Computed values

According to MACE-MPA-0 (machine-learned potential), BiCuCa (#186) has an E_form of -0.48 eV atom⁻¹.